DFT-r2SCAN predicts that the (11-20) face of Pb4GeTe5 (R-3m) (thickness t = 6.7 Å) has a mean distance to the nearest neighbour of 3.022 Å, a distance between the film's outermost nuclei of 4.563 Å and a shortest distance between two atoms of 2.898 Å. DFT-r2SCAN predicts that the (10-10) face of FeSc6Se2 (P-62m) (thickness t = 12.7 Å) has a mean distance to the nearest neighbour of 2.698 Å, a distance between the film's outermost nuclei of 11.10 Å and a shortest distance between two atoms of 2.486 Å. DFT-r2SCAN gives the (101) face of Mo4VSi3 (I4/mcm) (thickness t = 10.7 Å) a mean distance to the nearest neighbour of 2.508 Å, a distance between the film's outermost nuclei of 9.519 Å and a shortest distance between two atoms of 2.414 Å. DFT-r2SCAN gives the (10-10) face of Sn2In3RhSc3 (P-62m) (thickness t = 12.7 Å) a mean distance to the nearest neighbour of 2.789 Å, a distance between the film's outermost nuclei of 10.84 Å and a shortest distance between two atoms of 2.660 Å. DFT-HSE06 predicts that the (100) face of AlAgMg2S4 (I-42m) (thickness t = 5.7 Å) has a mean distance to the nearest neighbour of 2.279 Å, a distance between the film's outermost nuclei of 5.728 Å and a shortest distance between two atoms of 2.167 Å. DFT-PBEsol gives a (100) film of Ni2Si (about 8 Å thick, with Pt for the outermost Ni) a mean distance to the nearest neighbour of 2.248 Å, a height between the outermost atoms of 7.311 Å and a distance from a replaced site to the nearest atom of the rest of the film of 2.347 Å. DFT-PBEsol predicts that the (110) face of Cu4As (I4/m) (thickness t = 12.3 Å) has a mean distance to the nearest neighbour of 2.447 Å, a distance between the film's outermost nuclei of 11.05 Å and a shortest distance between two atoms of 2.361 Å. DFT-PBEsol gives a (10-11) film of Y2C (about 9 Å thick, with Lu for the outermost Y) a mean distance to the nearest neighbour of 2.355 Å, a height between the outermost atoms of 7.250 Å and a distance from a replaced site to the nearest atom of the rest of the film of 2.283 Å. DFT-r2SCAN predicts that the (10-10) face of Sn2In3NiY3 (P-62m) (thickness t = 19.5 Å) has a mean distance to the nearest neighbour of 2.856 Å, a distance between the film's outermost nuclei of 17.70 Å and a shortest distance between two atoms of 2.700 Å. DFT-r2SCAN gives the (110) face of CuFrAs (C2/m) (thickness t = 11.9 Å) a mean distance to the nearest neighbour of 2.725 Å, a distance between the film's outermost nuclei of 10.76 Å and a shortest distance between two atoms of 2.232 Å. DFT-r2SCAN gives the (100) face of InLaO (P4/nmm) (thickness t = 10.1 Å) a mean distance to the nearest neighbour of 2.517 Å, a distance between the film's outermost nuclei of 8.273 Å and a shortest distance between two atoms of 2.245 Å. DFT-r2SCAN gives the (001) face of CoPTe (P213) (thickness t = 11.5 Å) a mean distance to the nearest neighbour of 2.315 Å, a distance between the film's outermost nuclei of 10.36 Å and a shortest distance between two atoms of 2.151 Å. DFT-r2SCAN gives the (100) face of Ag2BaSiS2Te2 (C2) (thickness t = 14.2 Å) a mean distance to the nearest neighbour of 2.498 Å, a distance between the film's outermost nuclei of 14.43 Å and a shortest distance between two atoms of 2.113 Å. HSE06+D3 gives a sheet of LaFAt2 (R3m) (4 monolayers) a mean distance to the nearest neighbour of 2.948 Å, a height between the outermost atoms of 29.55 Å and a mean spacing of the layers of 8.300 Å. DFT-r2SCAN gives the (100) face of Mo4V3 (I4/mmm) (thickness t = 7.6 Å) a mean distance to the nearest neighbour of 2.539 Å, a distance between the film's outermost nuclei of 6.090 Å and a shortest distance between two atoms of 2.483 Å. DFT-PBEsol gives the (10-10) surface of Li2BaMg2Si2 (R-3m) (5.2 Å film) a mean distance to the nearest neighbour of 2.709 Å, a distance between the film's outermost nuclei of 5.565 Å and a shortest distance between two atoms of 2.547 Å. DFT-r2SCAN predicts that the (11-20) face of HfPo (P63/mmc) (thickness t = 3.7 Å) has a mean distance to the nearest neighbour of 3.042 Å, a distance between the film's outermost nuclei of 3.035 Å and a shortest distance between two atoms of 3.042 Å. DFT-r2SCAN gives the (11-20) face of RhTaBaO6 (P312) (thickness t = 7.9 Å) a mean distance to the nearest neighbour of 1.935 Å, a distance between the film's outermost nuclei of 7.782 Å and a shortest distance between two atoms of 1.705 Å. DFT-PBEsol predicts that a (110) film of MgCu5 (about 10 Å thick ({311} on the underlying cubic axes), with Ag for the outermost Cu) has a mean distance to the nearest neighbour of 2.492 Å, a height between the outermost atoms of 9.531 Å and a distance from a replaced site to the nearest atom of the rest of the film of 2.520 Å. DFT-HSE06 predicts that the (100) face of Ga4InP4Sb (Imm2) (thickness t = 4.0 Å) has a mean distance to the nearest neighbour of 2.350 Å, a distance between the film's outermost nuclei of 3.227 Å and a shortest distance between two atoms of 2.288 Å. DFT-r2SCAN gives the (110) surface of V5Al4 (I4/mmm) (18.4 Å film) a mean distance to the nearest neighbour of 2.578 Å, a distance between the film's outermost nuclei of 16.25 Å and a shortest distance between two atoms of 2.526 Å. DFT-r2SCAN gives the (110) face of Sn4Pb2S3Se3 (P2/m) (thickness t = 3.6 Å) a mean distance to the nearest neighbour of 2.610 Å, a distance between the film's outermost nuclei of 3.103 Å and a shortest distance between two atoms of 2.443 Å. DFT-r2SCAN gives the (11-20) face of VTiZr2N4 (R3m) (thickness t = 7.7 Å) a mean distance to the nearest neighbour of 2.039 Å, a distance between the film's outermost nuclei of 6.429 Å and a shortest distance between two atoms of 1.823 Å. DFT-r2SCAN gives the (110) face of MoNb2Zr (P4/mmm) (thickness t = 9.1 Å) a mean distance to the nearest neighbour of 2.719 Å, a distance between the film's outermost nuclei of 6.833 Å and a shortest distance between two atoms of 2.624 Å.